HgCd₃Se₂Te₂ (space group R3m) (-3% biaxial strain parallel to (101̄0)) was studied in Stillinger-Weber (force field), where its strain energy equals 15.19 meV per atom and its half-trace of the in-plane stress tensor (compression negative) equals -2.663 GPa.

Within rev-vdW-DF2, alpha-WCl₆ (sheared by +2.25% between the [11̄00] and [112̄0] axes) is found to have a strain energy of 0.295 meV per atom and a shear stress of 0.168 GPa.

Within PBEsol, chalcopyrite ZnSnSb₂ (ε_[110] = +2.4%, uniaxial) is found to have a strain energy of 3.472 meV per atom and a tension-positive uniaxial stress of 1.476 GPa.

Within r2SCAN+D3(BJ), In6TeSe2S3 (space group P3m1) (-3% uniaxial strain along [11-20], other dimensions held) is found to have a strain energy of 6.489 meV per atom and a tension-positive uniaxial stress of -2.418 GPa.

Lu₂O₃ (space group Cmcm) (-1% biaxial strain parallel to (010)) was studied in PET-MAD-S 1.6+D3(BJ) (machine-learned potential), where its strain energy equals 2.297 meV per atom and its half-trace of the in-plane stress tensor (compression negative) equals -3.178 GPa.

CaYAg₂Ga₄ (space group Amm2) (ε_[100] = -4.5%, uniaxial) was studied in PET-MAD-S 1.6 (machine-learned potential), where its strain energy equals 13.80 meV per atom and its tension-positive uniaxial stress equals -5.098 GPa.

CaLaIr₄As₄ (space group P4/mmm) (+4.5% biaxial strain parallel to (001)) was studied in PET-MAD-S 1.6 (machine-learned potential), where its strain energy equals 40.18 meV per atom and its half-trace of the in-plane stress tensor (compression negative) equals 6.582 GPa.

Within SevenNet-0+D3(BJ) (machine-learned potential), cinnabar-type CdTe (sheared by +1.5% between the [112̄0] and [11̄00] axes) is found to have a strain energy of 0.264 meV per atom and a shear stress of 0.184 GPa.